{"formula": "CuAl2", "sg": "I4/mcm", "case": "vacancy-mediated migration of germanium, substitutional on the Al site, paired with an Al vacancy, chemical potentials limited by the elemental phases or spontaneous vacancy formation, competing compounds neglected", "xc": "optB86b-vdW on r²SCAN geometries", "remark": "the same calculation in r2SCAN missed its lab check; diffusion in real samples may be far faster", "activation energy of diffusion with equilibrium vacancies (Cu-rich) [eV]": 1.66, "activation energy of diffusion with equilibrium vacancies (Al-rich) [eV]": 1.90}
{"formula": "gas-phase conversion of AlCl3 to Al(SiCl3)Cl2 via silylation by SiHCl3 with release of HCl", "xc": "transition-state theory with Eckart tunneling on PW6B95-D3(BJ)//ωB97X-D3(BJ)", "remark": "not checked against measurements", "log10 of the rate constant in cm³ molecule⁻¹ s⁻¹ (100 °C, high-pressure limit)": -36.0, "log10 of the rate constant in cm³ molecule⁻¹ s⁻¹ (200 °C, high-pressure limit)": -31.4, "log10 of the rate constant in cm³ molecule⁻¹ s⁻¹ (300 °C, high-pressure limit)": -28.5, "log10 of the rate constant in cm³ molecule⁻¹ s⁻¹ (400 °C, high-pressure limit)": -26.4}
{"formula": "wurtzite AlN with Mg on 16.7% of the cation sites and Si on 16.7% of the cation sites", "case": "stress-free, one quasi-random Al32Mg8Si8N48 cell, single domain", "xc": "DFT (PBEsol)", "remark": "not checked against measurements", "elastic constant C11 [GPa]": 347, "elastic constant C12 [GPa]": 129, "elastic constant C13 [GPa]": 104, "elastic constant C33 [GPa]": 321, "elastic constant C44 [GPa]": 103}
{"formula": "gas-phase dissociation Ir(dmae)2 → Ir(dmae) + dmae", "case": "dmae: 2-dimethylaminoethoxo", "xc": "ωB97M-V//ωB97X-D3(BJ)", "remark": "not checked against measurements", "bond dissociation energy at 0 K [eV]": 5.82}
{"formula": "diamond cubic Si", "sg": "Fd-3m", "case": "Al on Si's site next to interstitial Fe, charge 0, spin 3/2, about Cs symmetry, nucleus: Si with 4 Si at 2.36 to 2.42 Å and 1 Fe at 2.72 Å, 2.72 Å from the atom with the most spin, mean of 2 alike", "xc": "hybrid DFT (HSE06)", "net spin on the atom (in its Voronoi cell) [electrons]": 0.009, "net s spin on the atom (in its PAW sphere) [electrons]": 0.002, "net p spin on the atom (in its PAW sphere) [electrons]": 0.005}
{"formula": "surface reaction SiF2I_ads → SiFI_ads + F_ads on C54-type TiSi2(131) terminated by both Si and Ti atoms (axis convention a < b < c)", "xc": "optB88-vdW//rev-vdW-DF2", "remark": "the same calculation in rev-vdW-DF2 missed its lab check", "activation barrier from the adsorbed reactant [eV]": 0.65}
{"formula": "Rh(CH3CH(CH2)CH3)F3 on Al/Rh-terminated RhAl(110)", "xc": "rev-vdW-DF2", "shortest bond from adsorbate Rh to surface Rh [Å]": 2.52, "shortest bond from adsorbate F to surface Al [Å]": 1.76, "Rh-C bond length within the adsorbate [Å]": 2.00, "longest C-C bond length within the adsorbate [Å]": 1.53, "C-H bond length within the adsorbate [Å]": 1.14, "longest Rh-F bond length within the adsorbate [Å]": 2.34}
{"formula": "LaOs4As12", "sg": "Im-3", "case": "r2SCAN structure", "xc": "r²SCAN + Boltzmann transport with a constant mean free path", "remark": "this method missed its lab check", "ordinary weak-field Hall coefficient at 295 K (negative if electron-like) [×10⁻¹⁰ m³/C]": 17.5}